DFT results

r2SCAN+rVV10 shifted to the HSE06 gap predicts that triclinic C₂₀H₂₆N₄O₆S₂ (P-1) has an Abbe number of 6.9.
r2SCAN + SOC gives tetragonal FePtAu₂ (P4mm) a Fe orbital magnetic moment (spin quantization axis along c) of 0.049 Bohr magnetons, a Pt orbital magnetic moment (spin quantization axis along c) of 0.062 Bohr magnetons, a local orbital moment on Fe for spin quantisation along the a axis of 0.038 Bohr magnetons and a local orbital moment on Pt for spin quantisation along the a axis of 0.083 Bohr magnetons.
r2SCAN+rVV10 gives monoclinic Ag₂HgGeTe₃Se (Cm) an rms thermal displacement of Ge atoms parallel to c at 298 K of 0.120 Å and an rms thermal displacement of Te atoms parallel to c at 298 K of 0.147 Å.
r2SCAN + SOC gives rhombohedral CrGeSe₃ (R-3) a MCA constant of -0.0092 MJ/m³ and a magnetocrystalline energy of -0.0064 meV per magnetic atom.
r2SCAN with HSE06 band edges gives tin at the zinc position in rhombohedral ZnInGaO₄ (indium gallium zinc oxide) (R3m) (remark: further charges may be stable) a (+1/0) thermodynamic transition level above the valence band edge of 2.98 eV.
r²SCAN gives tetragonal Mg₂HgZnS₄ (I-42m) a principal component of the electric field gradient at the mercury site of 4.59 ×10²¹ V/m², an electric field gradient asymmetry η at the mercury nucleus of 0.00, an absolute value of the nuclear quadrupole coupling constant of mercury of 43.0 MHz and a highest nuclear quadrupole resonance frequency of mercury of 21.5 MHz.
r2SCAN with HSE06 band edges gives W on Ta's site in ZnTaO3F (P-1) a 0–0 transition energy for hole capture starting from charge state 0 of 4.26 eV, a relaxation energy for hole capture in charge state 0 of 1.40 eV, an average phonon energy for hole capture in charge state 0 of 67 meV, a classical nonradiative hole-trapping barrier (defect charge 0 before capture) of 1.46 eV, an Eem (radiative h⁺ capture, initial charge 0) of 2.86 eV and a free-to-bound emission linewidth at 300 K (hole capture in charge state 0) of 0.78 eV.
r2SCAN+rVV10 shifted to the HSE06 gap predicts that triclinic C₂₆H₂₄N₆O₄ (P-1) has an Abbe number of 9.4.